DFT results

crystal  theory  remark  result
one W atom on free-standing pristine monolayer h-BN, at 6% biaxial tension  rev-vdW-DF2 on r2SCAN+rVV10 geometries  not checked against measurements; assumes that the spin changes freely  energy barrier for passing through the monolayer from the landing site 1.48 eV
one Ag atom on free-standing graphene with a divacancy whose 4 rim atoms each carry one H  RPBE on r2SCAN+rVV10 geometries  not checked against measurements  energy barrier for passing through the monolayer from the landing site 2.67 eV
Na single atom + 2 V_S2 (adjacent columns) in free-standing 1H-WS₂ monolayer  r2SCAN+rVV10  not checked against measurements  energy barrier for passing through the monolayer from the landing site 4.70 eV
one Bi atom on free-standing monolayer 1T-PtS2 with one S vacancy in the upper face  rev-vdW-DF2 on r2SCAN+rVV10 geometries  not checked against measurements; may not be converged  energy barrier for penetration through the sheet from above, measured from the landing site 2.84 eV; E_a for penetration of the sheet from below, from the landing site 1.36 eV
W single atom + V_Se(top) in free-standing 1T-PtSe₂ monolayer  HSE06+rVV10 on r2SCAN+rVV10 geometries  not checked against measurements; may not be converged; a trap on the path costs more to leave; from below, a trap on the path costs more to leave; assumes that the spin changes freely  energy barrier for penetration through the sheet from above, measured from the landing site 3.24 eV; E_a for penetration of the sheet from below, from the landing site 0.05 eV
single Au atom on freestanding monolayer 1H-MoTe₂ with a V_Mo defect  HSE06+rVV10 on r2SCAN+rVV10 geometries  not checked against measurements; a trap on the path costs more to leave; leaving the opening costs more  energy barrier for passing through the monolayer from the landing site 0.56 eV
one Pt atom on free-standing graphene with a single C vacancy, at 2% biaxial tension  HSE06+rVV10 on r2SCAN+rVV10 geometries  not checked against measurements; leaving the opening costs more  energy barrier for passing through the monolayer from the landing site 2.34 eV
isolated Sb atom on substrate-free single-layer h-BN with a 21.8° misorientation tilt boundary of pentagons and heptagons having homonuclear N-N bonds  HSE06+rVV10 on r2SCAN+rVV10 geometries  not checked against measurements  energy barrier for penetration through the sheet from above, measured from the landing site 4.21 eV; E_a for penetration of the sheet from below, from the landing site 4.22 eV
one Zr atom on a freestanding ML h-BN membrane with a tetra-vacancy (B site and its three nearest-neighbour sites empty)  r2SCAN+rVV10  not checked against measurements; the atom falls into the opening, which then holds it; leaving the opening costs more  energy barrier for passing through the monolayer from the landing site 0.00 eV
one Cu adatom on free-standing monolayer 1H-MoS₂ with a 21.8° pentagon-heptagon tilt boundary containing S-S bonds  rev-vdW-DF2 on r2SCAN+rVV10 geometries  not checked against measurements; leaving the opening costs more  energy barrier for passing through the monolayer from the landing site 0.27 eV
Cs single atom on defective free-standing graphene with one C vacancy  HSE06+rVV10 on r2SCAN+rVV10 geometries  not checked against measurements  energy barrier for passing through the monolayer from the landing site 11.13 eV
one K atom on free-standing graphene with a trivacancy  HSE06+rVV10 on r2SCAN+rVV10 geometries  not checked against measurements  energy barrier for passing through the monolayer from the landing site 4.61 eV
one Zn atom on free-standing monolayer h-BN with a four-atom hole (one B and its three neighbours)  r2SCAN+rVV10  not checked against measurements  energy barrier for passing through the monolayer from the landing site 1.85 eV
1H-MoS₂ monolayer, free-standing, with two side-by-side S vacancies in the upper S plane and one Al atom  HSE06+rVV10 on r2SCAN+rVV10 geometries  not checked against measurements  energy barrier for penetration through the sheet from above, measured from the landing site 2.65 eV; E_a for penetration of the sheet from below, from the landing site 2.11 eV
single Cu adatom on freestanding monolayer graphene with a divacancy edged by 4 alternating N and O dopants  RPBE on r2SCAN+rVV10 geometries  not checked against measurements; leaving the opening costs more  energy barrier for passing through the monolayer from the landing site 0.06 eV
one Hf atom on free-standing pristine monolayer 1H-MoSe2  RPBE on r2SCAN+rVV10 geometries  not checked against measurements; the top is a crossing of two electronic states; a lower path may be missing; a trap on the path costs more to leave; the highest hop lies on one face, not in the crossing; assumes that the spin changes freely  energy barrier for passing through the monolayer from the landing site 0.32 eV